{"compound": "Nb2VPd9", "space_group": "P4/mmm", "system": "neutral V-on-Nb antisite, 24-atom cell", "method": "r2SCAN+D3(BJ)", "DOS within ~0.4 eV of EF [states/eV per atom]": 0.542, "DOS spin polarization near EF [%]": 56.70}
{"compound": "Fe1 Ge1 O1 S1", "space_group": "P212121", "method": "r²SCAN", "DOS within ~0.4 eV of EF [states/eV per atom]": 0.381, "DOS spin polarization near EF [%]": -5.23, "maximum site-projected spin moment [Bohr magnetons]": 1.671}
{"compound": "Mg2LaSi2 (magnesium lanthanum silicide)", "space_group": "P4/mmm", "system": "point defect Zn_Si, 1 in 16", "method": "r²SCAN", "DOS within ~0.4 eV of EF [states/eV per atom]": 0.320}
{"compound": "ordered Sn0.5Ge2.5C", "space_group": "P1", "method": "MVS", "DOS within ~0.4 eV of EF [states/eV per atom]": 0.024}
{"compound": "Ti3PtO", "space_group": "I4/mcm", "method": "GGA-PBEsol", "DOS within ~0.4 eV of EF [states/eV per atom]": 0.953}
{"compound": "L12-ordered Fe3Pt", "method": "OFR2", "DOS within ~0.4 eV of EF [states/eV per atom]": 1.053, "DOS spin polarization near EF [%]": -48.48, "maximum site-projected spin moment [Bohr magnetons]": 2.734, "measured": "ordered moment 2.7 μB (ordered fcc, for Fe)"}
{"compound": "Ti4RuNi3Si4 (titanium ruthenium nickel silicide)", "space_group": "Pm", "system": "point defect Ru_Ti× (site 1 of 4), 24-atom cell", "method": "GGA-PBEsol", "DOS within ~0.4 eV of EF [states/eV per atom]": 0.670}
{"compound": "Mg4Au2In", "space_group": "R-3m", "method": "MS1", "DOS within ~0.4 eV of EF [states/eV per atom]": 0.317}
{"compound": "W2MoVSe8 (tungsten molybdenum vanadium selenide)", "space_group": "Pmm2", "method": "r²SCAN", "DOS within ~0.4 eV of EF [states/eV per atom]": 0.337}
{"compound": "Hf2 Se2 Te4 Zr1", "space_group": "P3m1", "system": "point defect As_Se (next to 3 Zr), 1 in 8", "method": "r2SCAN+D3(BJ)", "DOS within ~0.4 eV of EF [states/eV per atom]": 0.174}
{"compound": "intermetallic Mg5Pt6Ni", "space_group": "Immm", "method": "MVS", "DOS within ~0.4 eV of EF [states/eV per atom]": 0.469}
{"compound": "intermetallic CaZn2Ga3", "space_group": "P6/mmm", "system": "point defect Ni_Zn, 1 in 12", "method": "r²SCAN", "DOS within ~0.4 eV of EF [states/eV per atom]": 0.307}
{"compound": "intermetallic CaPd2Ga3", "space_group": "P6/mmm", "system": "point defect Zn_Ga, 1 in 18", "method": "HSE", "DOS within ~0.4 eV of EF [states/eV per atom]": 0.350}
{"compound": "ordered Sc2Ga2.5Al0.5", "space_group": "P4/m", "system": "point defect V_Ga× (4-fold site), 30-atom cell", "method": "v2-sregTM", "DOS within ~0.4 eV of EF [states/eV per atom]": 0.508}
{"compound": "YPd3AuB (yttrium palladium gold boride)", "space_group": "P6/mmm", "system": "point defect Ca_Y (18-fold site), 1 in 6", "method": "r²SCAN", "DOS within ~0.4 eV of EF [states/eV per atom]": 0.351}
{"compound": "Ag4Au4Sn", "space_group": "Imm2", "method": "PBEsol+D3(BJ)", "DOS within ~0.4 eV of EF [states/eV per atom]": 0.291}
{"compound": "C2 N3 Nb4 W1", "space_group": "P3m1", "method": "rev-vdW-DF2", "DOS within ~0.4 eV of EF [states/eV per atom]": 0.335}
{"compound": "Hf4TaMo3Nb4", "space_group": "I4mm", "method": "GGA-PBEsol", "DOS within ~0.4 eV of EF [states/eV per atom]": 1.231, "enthalpy of mixing ΔH_mix from the P4/nmm end members HfTaNb and HfMoNb [meV per atom]": 9.368}
{"compound": "Sc3Pd12Sb (scandium palladium antimonide)", "space_group": "P4/mmm", "method": "r²SCAN", "DOS within ~0.4 eV of EF [states/eV per atom]": 0.493}
{"compound": "CaSn2Sb (calcium tin antimonide)", "space_group": "P4/mmm", "method": "LDA", "DOS within ~0.4 eV of EF [states/eV per atom]": 0.503}
{"compound": "MgLaRhSi2 (magnesium lanthanum rhodium silicide)", "space_group": "I-4m2", "method": "MS1", "DOS within ~0.4 eV of EF [states/eV per atom]": 0.461}
{"compound": "intermetallic Mo4Al3", "space_group": "I4/mmm", "system": "point defect Fe_Mo (next to 6 Al and 8 Mo), 1 in 20", "method": "r2SCAN+rVV10", "DOS within ~0.4 eV of EF [states/eV per atom]": 0.526}
{"compound": "ordered In0.5Ga1.5NSb", "space_group": "C2", "system": "point defect Zn_In, 1 in 4", "method": "GGA-PBEsol", "DOS within ~0.4 eV of EF [states/eV per atom]": 0.214}
{"compound": "ordered SrRhGe0.5Si0.5", "space_group": "P4mm", "system": "point defect Eu_Sr (next to 4 Rh and 4 Si), 1 in 8", "method": "HISS", "DOS within ~0.4 eV of EF [states/eV per atom]": 0.394, "DOS spin polarization near EF [%]": -3.70, "total spin moment per cell [Bohr magnetons]": 7.357, "maximum site-projected spin moment [Bohr magnetons]": 7.027}